First-principles data

crystal	system	method	remark	Ga 2p3/2 binding energy shift relative to the substrate peak [eV]
clean amorphous InGaZnO4	surface Ga atom (bonded to 4 O, and to Cl of the adsorbate; 2.1 Å below the adsorbate-free surface's top heavy atom) beside intact adsorbed ZrCl4, at a coverage of 0.86/nm²	PBEsol ΔSCF on r2SCAN+rVV10 geometries	its lab check passed, but had no case like this; one small patch, and a learned potential made the glass	0.53